DFT results

Q: What does HSE06 on r2SCAN geometries give for an H atom (neighbours In at 1.92 Å (which has 5 O), In at 2.07 Å (6 O); nearest O at 2.55 and 2.62 Å) at an O vacancy holding two H (charge +2; as one H on metal and a hydroxyl; the missing O was bonded to 3 In and 1 Ga; nearest metals In at 2.1 Å, Ga at 2.2 Å, In at 2.2 Å, In at 2.5 Å and In at 3.4 Å) in amorphous In-Ga oxide (In:Ga = 3:1) (remark: such values missed their lab check, which had only other elements; a learned potential made the glass)?
A: The ²H C_Q is 0.031 MHz and the EFG asymmetry parameter η is 0.71.

Task: estimate the r2SCAN meta-GGA result for an H atom (neighbours Zn at 1.73 Å (which has 3 O), In at 1.87 Å (3 O); nearest O at 2.65 and 2.69 Å) at an O vacancy with one H 4.3 Å away (charge +1; as H on metal; the missing O was bonded to 2 In and 1 Ga; the metals nearest to the vacant site are Ga at 1.9 Å, In at 2.4 Å, In at 2.9 Å, Zn at 3.3 Å and Zn at 4.0 Å) in reduced-density amorphous InGaZnO4 (ρ = 4.75 g cm⁻³) (remark: such values missed their lab check, which had only other elements; a learned potential made the glass).
Answer: ²H C_Q 0.050 MHz and EFG asymmetry parameter η 0.55

Q: What does LAK on r2SCAN geometries give for an H atom (neighbours Ga at 1.62 Å (which has 3 O), Ga at 1.78 Å (4 O); nearest O at 2.48 and 2.50 Å) at an O vacancy with one H 3.1 Å away (charge -1; as H on metal; the missing O was bonded to 2 Ga and 1 Zn; the metals nearest to the vacant site are In at 1.8 Å, Zn at 2.1 Å, Ga at 2.7 Å, In at 3.0 Å and Ga at 3.1 Å) in a-In–Ga–Zn–O with cation ratio In:Ga:Zn = 1:1:2 (remark: such values missed their lab check, which had only other elements; a learned potential made the glass; it may ionize in a larger cell; metals trap two of the electrons, and in HSE06 such forms are almost never as stable as charge +1)?
A: The ²H C_Q is 0.085 MHz and the EFG asymmetry parameter η is 0.21.

Task: estimate the HSE06 on r2SCAN geometries result for an H atom (of a hydroxyl; nearest O at 1.032 and 1.47 Å; its O has Zn at 1.97 Å (which has 4 O), Zn at 2.01 Å (4 O), Zn at 2.02 Å (4 O)) at interstitial H (charge +1; as a hydroxyl; nearest metals Zn at 2.3 Å, Zn at 2.3 Å, Zn at 2.6 Å, Zn at 2.6 Å and Zn at 2.7 Å) in amorphous In-Zn-O with In:Zn = 1:5 (remark: such values missed their lab check, which had only other elements; a learned potential made the glass).
Answer: ²H C_Q 0.128 MHz and EFG asymmetry parameter η 0.11

Q: What does r2SCAN meta-GGA give for an H atom (of a hydroxyl; nearest O at 0.987 and 1.86 Å; its O has Ga at 1.90 Å (which has 5 O), In at 2.08 Å (5 O)) at interstitial H (charge +1; as a hydroxyl; nearest metals Ga at 2.5 Å, In at 2.7 Å, In at 2.8 Å, Ga at 3.1 Å and In at 3.1 Å) in amorphous In-Ga oxide (In:Ga = 2:1) (remark: such values missed their lab check, which had only other elements; a learned potential made the glass; includes a lasting rearrangement of the glass)?
A: The ²H C_Q is 0.228 MHz and the EFG asymmetry parameter η is 0.09.

Q: What does HSE06 on r2SCAN geometries give for an H atom (neighbours In at 1.77 Å (which has 4 O), Zn at 1.92 Å (4 O); nearest O at 2.61 and 2.74 Å) at an O vacancy holding one H (charge +1; as H on metal; the missing O was bonded to 1 In, 1 Ga and 1 Zn; nearest metals In at 1.7 Å, Zn at 2.1 Å, Ga at 2.4 Å, In at 3.2 Å and In at 3.4 Å) in amorphous In-Ga-Zn oxide (In:Ga:Zn = 2:3:1) (remark: such values missed their lab check, which had only other elements; a learned potential made the glass; includes a lasting rearrangement of the glass)?
A: The ²H C_Q is 0.053 MHz and the EFG asymmetry parameter η is 0.38.

Task: estimate the LAK on r2SCAN geometries result for an H atom (of a hydroxyl; nearest O at 0.983 and 1.95 Å; its O has In at 2.22 Å (which has 6 O), In at 2.25 Å (6 O), In at 2.37 Å (6 O)) at interstitial H (charge +1; as a hydroxyl; nearest metals In at 2.7 Å, In at 2.8 Å, Zn at 2.8 Å, In at 2.9 Å and In at 3.1 Å) in amorphous In-Zn-O with In:Zn = 2:1 (remark: such values missed their lab check, which had only other elements; a learned potential made the glass).
Answer: ²H C_Q 0.242 MHz and EFG asymmetry parameter η 0.03

Task: estimate the HSE06 on r2SCAN geometries result for an H atom (neighbours Ga at 1.79 Å (which has 4 O), In at 1.80 Å (4 O); nearest O at 2.50 and 2.55 Å) at an O vacancy with one H 2.1 Å away (charge -1; as H on metal; the missing O was bonded to 1 In and 3 Zn; the metals nearest to the vacant site are Zn at 1.6 Å, Zn at 1.9 Å, In at 2.0 Å, Zn at 2.7 Å and Zn at 3.3 Å) in amorphous In-Ga-Zn oxide (In:Ga:Zn = 3:1:1) (remark: such values missed their lab check, which had only other elements; a learned potential made the glass; it may ionize in a larger cell; metals trap two of the electrons, and in HSE06 such forms are almost never as stable as charge +1).
Answer: ²H C_Q 0.074 MHz and EFG asymmetry parameter η 0.17

Task: estimate the LAK on r2SCAN geometries result for an H atom (of a hydroxyl; nearest O at 0.997 and 1.74 Å; its O has Zn at 2.01 Å (which has 4 O), Zn at 2.05 Å (4 O), In at 2.42 Å (5 O)) at an O vacancy holding two H (charge +2; as one H on metal and a hydroxyl; the missing O was bonded to 2 In and 2 Zn; nearest metals In at 2.1 Å, In at 2.2 Å, Zn at 2.6 Å, Zn at 3.1 Å and Zn at 3.2 Å) in a-In–Ga–Zn–O with cation ratio In:Ga:Zn = 2:1:3 (remark: such values missed their lab check, which had only other elements; a learned potential made the glass).
Answer: ²H C_Q 0.200 MHz and EFG asymmetry parameter η 0.02

Q: What does HSE06 on r2SCAN geometries give for an H atom (neighbours In at 1.84 Å (which has 5 O), In at 1.93 Å (5 O); nearest O at 2.47 and 2.53 Å) at interstitial H (charge -1; as H on metal; nearest metals In at 1.8 Å, In at 1.9 Å, Ga at 2.9 Å, Ga at 3.0 Å and Ga at 3.1 Å) in a-In–Ga–Zn–O with cation ratio In:Ga:Zn = 3:2:1 (remark: such values missed their lab check, which had only other elements; a learned potential made the glass; usually not the lowest form at this charge; includes a lasting rearrangement of the glass)?
A: The ²H C_Q is 0.069 MHz and the EFG asymmetry parameter η is 0.16.

Task: estimate the LAK on r2SCAN geometries result for an H atom (neighbours Zn at 1.64 Å (which has 2 O), Ga at 1.83 Å (4 O), Zn at 2.20 Å (3 O); nearest O at 2.35 and 2.61 Å) at an O vacancy holding one H (charge -1; as H on metal; the missing O was bonded to 1 Ga and 3 Zn; nearest metals Zn at 1.6 Å, Zn at 2.2 Å, Zn at 2.2 Å, Ga at 2.3 Å and Zn at 3.3 Å) in amorphous Ga-Zn-O with Ga:Zn = 1:5 (remark: such values missed their lab check, which had only other elements; a learned potential made the glass; it may ionize in a larger cell; metals trap two of the electrons, and in HSE06 such forms are almost never as stable as charge +1).
Answer: ²H C_Q 0.064 MHz and EFG asymmetry parameter η 0.49

Q: What does r2SCAN meta-GGA give for an H atom (of a hydroxyl; nearest O at 0.971 and 2.31 Å; its O has Zn at 1.99 Å (which has 4 O), Zn at 1.99 Å (4 O), In at 2.49 Å (4 O)) at interstitial H (charge -1; as a hydroxyl; nearest metals Zn at 2.4 Å, Zn at 2.4 Å, In at 2.6 Å, In at 2.7 Å and Ga at 3.1 Å) in a-In–Ga–Zn–O with cation ratio In:Ga:Zn = 5:1:6 (remark: such values missed their lab check, which had only other elements; a learned potential made the glass; it may ionize in a larger cell; metals trap two of the electrons, and in HSE06 such forms are almost never as stable as charge +1)?
A: The ²H C_Q is 0.286 MHz and the EFG asymmetry parameter η is 0.06.